First-principles data

Task: estimate the GGA-PBEsol result for HfTaNiSi3 [Amm2].
Answer: energy of formation -0.5 eV per atom

Q: What does MS-B86bl give for InSeS [No. 14]?
A: The energy of formation is -0.3 eV per atom.

Q: What does HSE give for SrGeF6 [Fm-3m]?
A: The computed band gap is 8.7 eV.

Task: estimate the GGA-PBEsol result for scheelite-type ScVO4 [I41/a].
Answer: lowest optical phonon at the zone centre (negative if imaginary) 173.7 cm⁻¹, mean lattice thermal conductivity at 300 K 4.654 W/(m K), lattice thermal conductivity across the c axis at 300 K 5.167 W/(m K), lattice thermal conductivity along the c axis at 300 K 3.629 W/(m K) and mean lattice thermal conductivity at 300 K with a single isotope of each element 4.656 W/(m K)

Q: What does SCAN+rVV10 give for Zn$_4$SeTe$_3$ [No. 160]?
A: The energy of formation is -0.5 eV per atom.

Q: What does GGA-PBEsol give for MgSr$_2$Zn intermetallic [No. 123]?
A: The volume is 31 Å³ per atom.

Task: estimate the GGA-PBEsol result for the scandium aluminum indium oxide Sc$_2$AlInO$_6$ [No. 14].
Answer: elastic Debye temperature 585.9 K

Task: estimate the PET-OMat-S (machine-learned potential) result for rhombohedral double perovskite TaBiBa$_2$O$_6$ (-1% biaxial strain in the (10-10) plane).
Answer: energy relative to the unstrained cell 1.349 meV/atom and mean in-plane stress, positive in tension -1.683 GPa